Computed values

According to rev-vdW-DF2, an ordered monolayer of the thiol C8H18S (R-SH → RS* + H*, R = octyl, H* on a surface anion) on adsorbate-free GaN(10-10) (surface density 3.04 molecules per nm², 1 in each cell) (remark: this kind of calculation missed its lab check) has a d$_{SAM}$ (top uncoated-surface atom to top adsorbate atom, excl. H) of 7.1 Å.
According to rev-vdW-DF2 on r²SCAN+rVV10 geometries, isolated Ru atom on substrate-free 1H-MoSe$_2$ single layer with two side-by-side through-thickness Se divacancies (remark: not checked against measurements; a trap on the path costs more to leave; leaving the opening costs more) has a through-plane migration barrier across the sheet from the landing site of 0.40 eV.
At the DD-PBE0 level, the N-for-O substitution in amorphous In-Zn oxide with 2 In to every 1 Zn (O site, d(In–O) = 2.04, 2.05, 2.11 Å in the defect-free cell, E$_F$ = E$_{CBM}$, chemical potentials from ½N$_2$ and ½O$_2$) (remark: a learned potential made the glass; not checked against measurements, and a related check on crystals missed; a single hole may be bound too weakly; one site in one model) shows an energy of formation for charge state 0 of 4.76 eV.
At the RPBE at r²SCAN's lattice level, a defect pair of an interstitial hydrogen atom and an interstitial fluorine atom in c-In$_2$O$_3$ (charge 0, C1 symmetry, local vibrational mode: the 3rd highest of 6, a bend or wag of H across its bond to O) shows a harm. freq. of 911 cm-1.
According to HSE06+rVV10 on r²SCAN+rVV10 geometries, Mg adatom on free-standing 1L 1H-MoSe$_2$ with one V_Mo point defect (remark: the same calculation in r2SCAN+rVV10 missed its lab check) has a −ΔE$_{ads}$ at the most stable site, relative to the free atom of 5.21 eV and a ΔE at the most stable site, relative to an adatom on the defect-free sheet of -4.82 eV.
According to r2SCAN meta-GGA, an O atom (bonded to 1 In and 2 Ga; 3.12 Å from the defect) at interstitial H (charge -1; as H on metal; nearest metals Ga at 1.5 Å, Zn at 2.5 Å, In at 2.6 Å, Zn at 2.9 Å and In at 3.3 Å) in amorphous InGaZnO$_4$ generated with a cooling rate of 270 K/ps (remark: such values missed their lab check; a learned potential made the glass; usually not the lowest form at this charge) has an electric quadrupole coupling constant C_Q of the O-17 nucleus of 5.44 MHz and an electric field gradient asymmetry parameter of 0.83.
At the r2SCAN meta-GGA level, a Zn atom (bonded to 4 O and 1 H; to 4 O without the defect; 1.80 Å from the defect) at interstitial H (charge -1; as H on metal; nearest metals Zn at 1.7 Å, Zn at 1.8 Å, Zn at 2.7 Å, Zn at 3.1 Å and Zn at 3.2 Å) in amorphous oxide with a metal composition of In:Ga:Zn = 5:1:6 (remark: not checked against measurements; a learned potential made the glass; usually not the lowest form at this charge; without the cell's charged background, about 0.2 eV higher per unit of positive charge; with the core hole its sign may differ) shows an initial-state Zn 1s core-level shift (CLS) from the mean Zn binding energy in the defect-free film of 0.39 eV and an initial-state Zn 1s core-level shift (CLS) from the same atom's binding energy in the pristine structure of 0.10 eV.
At the rev-vdW-DF2//r²SCAN+rVV10 level, the reaction Hf(NMe2)4 → C8H23HfN4* + H* (by C-H scission; Hf(NMe2)4 = tetrakis(dimethylamido)hafnium) at a full inhibitor layer of 1-hexyne (bound by BuCCH → C6H9* + ½ H2; 6.1 per nm²) on clean copper (111) surface (1.48 nm² periodic slab model) (remark: not checked against measurements; a surface atom is drawn up, over an unknown barrier; from a constrained structure, not a true saddle) shows a ΔE$_{TS}$ (vs. separated reactants) of 4.31 eV and a transition-state energy relative to the adsorbed state of 4.71 eV.